Calculated properties

1. Al3B2NAs4 (R3m): MACE-MPA-0 (machine-learned potential) modulus of rigidity (Hill average) 34.66 GPa, E_Hill 91.08 GPa, c11 117.1 GPa, c12 44.86 GPa, c13 64.53 GPa, c33 175.9 GPa
2. MgHgSe2 (P-4m2), (001) plane strained biaxially by +2.4%: PBEsol lowest zone-center optical phonon frequency (negative if imaginary) 40.21 cm-1, isotropic average of the lattice thermal conductivity tensor at room temperature 2.082 W/(m K), lattice thermal conductivity κ_⊥ (normal to c) at room temperature 2.364 W/(m K), κ_L,c(300 K) 1.517 W/(m K), directionally averaged lattice thermal conductivity at room temperature without isotope scattering 2.101 W/(m K)
3. Zn3Al (C2/m), (010) plane strained biaxially by +2%: r2SCAN-L (remark: doubtful) ⟨v_F⟩ 13.11 10⁵ m/s, strain energy per atom 5.396 meV atom⁻¹
4. YGaF6 (Fm-3m), (001) plane strained biaxially by +2%: HSE06+BSE binding energy of the first direct exciton 2.285 eV, optical gap (lowest bright exciton) 6.888 eV, 589 nm refractive index with excitonic contributions included 1.487
5. Mo2CuAl9 (P312): vdW-DF-C09 (remark: doubtful: it includes the strain energy of another functional's geometry) heat of formation -0.15 eV atom⁻¹
6. KTlGe (P-6m2): HSE06 DOS near E_F (about ±0.2 eV) 0.067 states/eV per atom
7. Cs4H4TeSSe2 (Cm): r2SCAN transverse acoustic velocity v_T in polycrystalline form 1.051 km/s, θ_D from elastic constants 107.0 K
8. TiW2 (P-3m1): EAM (force field) volume per atom 16.6 Å^3/atom
9. lithium niobate-type magnesium titanate, +2% biaxial strain parallel to (10-10), zero out-of-plane strain: optPBE-vdW strain energy per atom 8.363 meV atom⁻¹, mean biaxial stress (tension positive) 6.462 GPa
10. Y2RhAgAl4 (Amm2): LDA (remark: doubtful: it includes the strain energy of another functional's geometry) heat of formation -0.65 eV atom⁻¹
11. GeSiO4 (Cmmm), at p = 3 GPa: HSE06 computed minimum direct band gap 5.416 eV
12. InAl4P3As2 (R3m), at p = 1.5 GPa: GFN1-xTB (tight binding) (remark: without LO-TO splitting) highest optical phonon frequency at Γ 448 cm-1
13. Zn4PbGeO8 (F-43m): PBEsol longitudinal wave velocity of the polycrystalline aggregate 5.585 km/s, transverse acoustic velocity v_T in polycrystalline form 2.474 km/s, θ_D from elastic constants 370.3 K
14. tetragonal rutile vanadium dioxide: r2SCAN DOS near E_F (about ±0.2 eV) 0.455 states/eV per atom, DOS spin polarization near E_F 100 %, maximum atom-resolved spin moment 0.960 μB
15. Mn2CoAl (F-43m), (110) plane strained biaxially by +1.5%: PBEsol (remark: doubtful) lowest zone-center optical phonon frequency (negative if imaginary) 242.7 cm-1
16. SiGe (P63mc), (10-10) plane strained biaxially by +0.5%: HSE06 volume per atom 21.5 Å^3/atom